Computed values

O₄SSn (space group Pnma, #62), isolated sheet, 2-layer stack
functional: rev-vdW-DF2
CBM depth below vacuum: 4.45 eV

γ-Ge₃N₄, carbon on the nitrogen site (C_N), on 1 of 16 sublattice sites
functional: MACE-MPA-0+D3(BJ) (machine-learned potential)
substitution energy E_sub: 2.48 eV

cuprite-type Ag₂O
functional: r2SCAN
theoretical band gap: 0.24 eV
measured: band gap 1.2 eV

3R-MoSe₂, isolated sheet, 2-layer stack
functional: optB88-vdW
remark: doubtful
CBM depth below vacuum: 4.17 eV

Si3Ge3N8 (space group R-3m)
functional: PET-OMAD-S (machine-learned potential)
incompressibility: 269 GPa

ClINi (space group R3m, #160)
functional: PET-OMat-S+D3(BJ) (machine-learned potential)
incompressibility: 46 GPa

Ba₂Ge₃Si (space group Imm2, #44)
functional: optB88-vdW
remark: doubtful: it includes the strain energy of another functional's geometry
ΔEf: -0.49 eV per atom

wurtzite HgS(10-10) surface, 14.7 Å thick film
functional: HSE06
ionisation energy: 6.13 eV
measured: HgS (phase not stated): ionisation energy 5.9 eV (photoelectric threshold)

cristobalite-type GeO₂(100) surface (space group P4₁2₁2, #92), 9.9 Å thick film
functional: PBE
remark: doubtful: it includes the strain energy of another functional's geometry
surface energy σ: 0.49 J m⁻²

Li7Mg (space group P-6m2), neutral H interstitial, 48-atom cell, Mg-rich
functional: r2SCAN
E_form: -0.45 eV

half-Heusler NiMnSb (space group F-43m), (110) surface, 10.4 Å film
functional: PBE
average nearest-neighbour interatomic distance: 2.504 Å
slab thickness between the outermost nuclei: 8.574 Å
shortest nearest-neighbor distance: 2.400 Å

AlAs₂BInP (space group C222₁, #20)
functional: MACE-MPA-0+D3(BJ) (machine-learned potential)
ΔEf: -0.03 eV per atom